First-principles data

ordered Li₂FeSi₀.₅Ge₀.₅ in P3̄m1, No. 164 was studied in GGA-PBE, where its V/N equals 14.6 Å³/atom.